Calculated properties

molybdenum hemicarbide [Pbcn], Na diffusing interstitially, cell edges ordered a < c < b / PBEsol on r2SCAN geometries (remark: not checked against measurements) / migration energy along [001]: 0.84 eV / migration barrier in all three dimensions: 2.34 eV / solution energy at the highest saddle point, relative to bulk Na: 7.54 eV
wurtzite AlN [P63mc], Si on Al's site next to Zr on Al's site, charge 0, C1 symmetry / PBEsol at r2SCAN's lattice / shortest Si–N bond length at the defect: 1.715 Å
amorphous In-Ga-Zn-O (In:Ga:Zn = 1:4:1), Ga atom (with a share of the trapped electrons; neighbours O at 1.84, 1.92 and 2.01 Å; nearest metal In at 2.61 Å; 2.63 Å from the defect) at interstitial H (charge -1; as a hydroxyl; nearest metals Ga at 2.5 Å, Ga at 2.6 Å, In at 2.8 Å, Ga at 2.8 Å and Ga at 3.6 Å) / HSE06 ΔSCF on r2SCAN geometries (remark: not checked against measurements; a learned potential made the glass; metals trap two of the electrons, and in HSE06 such forms are almost never as stable as charge +1; without the cell's charged background, about 0.2 eV higher per unit of positive charge) / Ga 2p BE shift vs. mean Ga BE of the defect-free film: -0.71 eV
Sn-doped polar orthorhombic ZrO2 (Pca2₁) with Sn on 6.25% of cation sites, single-domain (001) epitaxial film at -2% in-plane biaxial strain, single Zr30Sn2O64 SQS, 1 ∥ long axis, 3 ∥ polarization defined relative to the fluorite phase / LDA (remark: not checked against measurements) / C44: 90 GPa / C55: 100 GPa / C66: 146 GPa
the gas-phase dissociative ionization e⁻ + Zr(OMe)4(NHMe2) → Zr(OMe)3(NHMe2)⁺ + OCH3 + 2 e⁻ / ωB97M-V//ωB97X-D3(BJ) (remark: not checked against measurements) / thermodynamic energy threshold E_thr at 0 K: 8.97 eV
Ge(100) 2×1 with both atoms of every dimer bearing one H, after 1.6 HF per nm² have adsorbed, removal of one surface atom as GeF2(g), A = 1.28 nm² per surface cell / rev-vdW-DF2//r2SCAN+rVV10 (remark: not checked against measurements; a rebuilt layer, which a real surface needn't reach; an upper bound) / removal energy of the most easily removed site found, with surface species providing any ligands: 1.81 eV
uncovered (111) face of platinum, O atom (in CO; bonded to C) of the adsorbed product of the step Ni(CO)4 → Ni(CO)3* + CO*, coverage = 0.94/nm2 / r2SCAN+rVV10 (remark: the program warned about the relaxation's electronic state; the product may have lower forms) / bond length d(O-C): 1.18 Å / height relative to the topmost heavy atom of the surface before adsorption: 2.6 Å
amorphous InGaZnO4 of low density (5.24 g/cm³), Zn atom (bonded to 4 O; 3.28 Å from the defect) at interstitial H (charge +1; as a hydroxyl; nearest metals Ga at 2.4 Å, Ga at 2.6 Å, In at 2.8 Å, In at 3.1 Å and Zn at 3.3 Å) / LAK on r2SCAN geometries (remark: such values missed their lab check; a learned potential made the glass; includes a lasting rearrangement of the glass; the sign means little, as η is near 1) / ⁶⁷Zn NMR quadrupolar coupling parameter C_Q: -36.3 MHz
amorphous In-Ga-Zn-O (In:Ga:Zn = 1:2:1), O atom (bonded to 3 Ga at 1.86 to 1.92 Å), defect-free, melt-quenched sample 6 / r2SCAN (remark: such values missed their lab check; a learned potential made the glass) / C_Q(¹⁷O): 6.17 MHz / ηQ: 0.19
bilayer of GaSe-type GaInTe2 (Te-In-Ga-Te from the bottom) on GaSe-type GaInTe2 (Te-Ga-In-Te from the bottom) in AbbA BccB stacking, stacking listed bottom to top, anions in uppercase / r2SCAN+rVV10 (remark: not checked against measurements) / valence band edge Ev relative to the upper vacuum level (at fractional position 0.15 along the line from Γ to K): -5.205 eV / VBM weight on layer 1 from the bottom: 48 % / VBM weight on layer 2 from the bottom: 52 % / vacuum-aligned CBM at M (top-side vacuum reference): -3.936 eV / fraction of the CBM state localized on layer 1 from the bottom: 63 % / fraction of the CBM state localized on layer 2 from the bottom: 37 %
elementary step Ru(acac)2(CO)2(ads) → Ru(acac)(CO)2(ads) + acac(ads) on O-precovered Ru(0001) (7.5 O/nm²), 1.59 nm² cell, acac: acetylacetonate / harmonic transition-state theory on rev-vdW-DF2 (remark: this method missed its lab check on clean surfaces' barriers; only an estimate, as no saddle converged; may be too fast, as any rise to the separated fragments isn't counted) / log10 of the rate constant of the forward reaction in s⁻¹ at 200 °C: 4.6 / log10 of the rate constant of the forward reaction in s⁻¹ at 300 °C: 6.2 / log10 of the rate constant of the forward reaction in s⁻¹ at 400 °C: 7.4
hafnium zirconate [Pc], Al_Hf–Ti_Hf center, ordered phase of the alloy, minimum-energy defect configuration at each q / r2SCAN (remark: the pair may not be bound; not checked against measurements) / relaxation volume at charge -3, Fermi level at the top of the valence band: 2.6 Å³ / relaxation volume ΔV_rel of the -3 charge state, Fermi energy at the conduction band edge: -3.6 Å³
amorphous In-Zn oxide (In:Zn = 5:1), O atom (bonded to 3 In and 1 Zn; 3.93 Å from the defect) at an O vacancy with one H 2.3 Å away (charge -1; as H on metal; the missing O was bonded to 1 In and 2 Zn; the metals nearest to the vacant site are Zn at 1.5 Å, Zn at 1.6 Å, In at 1.8 Å, In at 3.0 Å and In at 3.7 Å) / HSE06 on r2SCAN geometries (remark: such values missed their lab check; a learned potential made the glass; it may ionize in a larger cell; metals trap two of the electrons, and in HSE06 such forms are almost never as stable as charge +1) / C_Q(¹⁷O): 3.56 MHz
reaction Co(iPr-amd)2* → Co(CH3CH(CH2)NC(CH3)NCH(CH3)CH3)(iPr-amd)* + H* on Co/Si-terminated CoSi(100) precovered with 3.8 I per nm², 1.56 nm² cell, iPr-amd: N,N'-diisopropylacetamidinate / harmonic transition-state theory on RPBE//rev-vdW-DF2 (remark: the barrier may be too high, as the path starts above the reactants' lowest state; the search may have missed a lower arrangement of the layer; may be too fast, as any rise to the separated fragments isn't counted; may be bound too weakly, as this method favours another spin; the reactant is unbound in this method, so this means little) / log10 of the rate constant of the forward reaction in s⁻¹ at 200 °C: -2.8 / log10 of the rate constant of the forward reaction in s⁻¹ at 300 °C: -0.2 / log10 of the rate constant of the forward reaction in s⁻¹ at 400 °C: 1.6
an O vacancy near the interface of amorphous Al2O3 on monolayer WSe2, 1.7 Å into the amorphous Al2O3 from interface 1 / r2SCAN+rVV10 (remark: one site in one model; one charge is only metastable; the same calculation in HSE06 missed its lab check) / Fermi level at the +1/0 charge-state crossover, relative to the monolayer WSe2 VBM: -0.11 eV
bare NiAl(110), ordered monolayer of the phosphonic acid C11H25O3P (R-PO(OH)2 → RPO3H* + ½ H2, R = undecyl) / optB88-vdW on rev-vdW-DF2 geometries (remark: this kind of calculation missed its lab check) / preferred areal density based on per-molecule energy (3.46 versus 4.33): 4.33 molecules/nm²
rutile SnO2 [P42/mnm], Co on Sn's site, net spin 3 μB at charge 0 and 4 μB at charge -1, in a metastable form at charge 0 / DD-r2SCAN (remark: such barriers missed their lab check, and real ones can be far lower) / classical electron capture barrier at charge 0 from the configuration coordinate diagram: 0.84 eV / Marcus barrier for electron capture in charge state 0: 1.51 eV / Marcus barrier for hole capture in charge state -1: 0.01 eV
V_O with 2 added F near the a-HfO2/a-SiO2 interface, 2.0 Å deep in a-HfO2, measured from interface 1 / HISS (remark: one site in one model; a metastable level in HSE06; involves a charge at which the stack's own anions bond to each other; the same calculation in HSE06 missed its lab check) / ε(+2/+1) − E_VBM, a-HfO2: 2.14 eV
one oxygen atom on free-standing monolayer hexagonal BN with a four-atom pore made by removing one B and its three neighbours, at its landing site / r2SCAN+rVV10 / calculated Eg at Γ (68-atom periodic sheet): 4.14 eV
InAlP2 [P-4m2], Pd_In center / r2SCAN with HSE06 band edges / highest stable defect charge state: 1 e / minimum stable charge state: -2 e
clean Ta(110) single-crystal surface, ordered monolayer of the amine C10H6F17N (R-NH2 → RNH2*, R = 1H,1H,2H,2H-perfluorodecyl), 3.26 × 10¹⁴ molecules/cm², 1 per cell / rev-vdW-DF2 (remark: this kind of calculation missed its lab check; such tilts were far too large) / tilt angle of the tails relative to the surface normal: 32 °
reaction H2O* + O* → 2 OH* on Rh(211) precovered with 7.5 O per nm², lateral cell area: 1.07 nm² / optB88-vdW//rev-vdW-DF2 (remark: not checked against measurements) / reaction energy at infinite separation of the adsorbed species: -0.71 eV
solid C9H27Ge3P (SMILES [CH3][Ge]([CH3])([CH3])[P]([Ge]([CH3])([CH3])[CH3])[Ge]([CH3])([CH3])[CH3]), molecular crystal, space group P21/c, Z = 4 in the primitive cell, hypothetical structure based on the Si analogue / r2SCAN-D4//rev-vdW-DF2 (remark: the same calculation in rev-vdW-DF2 missed its lab check on differences between like compounds) / heat of sublimation at 298 K: 78.0 kJ mol⁻¹
wurtzite ZnO [P63mc], N on O's site next to a vacancy of Zn, net spin 2 μB at charge -1 and 1 μB at charge -2 / HISS + one-dimensional multiphonon theory with HSE06 coupling (remark: one charge is never the lowest (negative U); such values missed their lab check badly, and real capture can be far faster) / direct non-radiative multiphonon capture cross-section for electrons at 300 K, defect initially in charge state -1: 2.6e-18 cm²